Nb2N (P-31m), V_N–C complex, most stable of the nonequivalent N vacancy sites by r2SCAN (remark: not checked against measurements; the lowest interstitial has a host atom off its site, which may take a high barrier to reach; in the undisturbed crystal it would dissolve less, bind to vacancies more strongly and perhaps move faster) => log10 of the vacancies per host atom needed to trap half of the C (100 °C) -26.9, log10 of the vacancies per host atom needed to trap half of the C (400 °C) -14.8, log10 of the vacancies per host atom needed to trap half of the C (800 °C) -9.2
IrO2 (P42/mnm), C trapped at a vacancy of Ir by r²SCAN+rVV10 on rescaled r²SCAN geometries (remark: not checked against measurements) => log10 of the vacancies per host atom needed to trap half of the C (100 °C) -73.0, log10 of the vacancies per host atom needed to trap half of the C (400 °C) -40.5, log10 of the vacancies per host atom needed to trap half of the C (800 °C) -25.3